* Cu5NiPt2 [No. 139]: PBEsol+SOC (remark: doubtful: it includes the strain energy of another functional's geometry) ΔE_mix vs. Pm-3m PtNi3 and Pm-3m PtCu3 21.04 meV/atom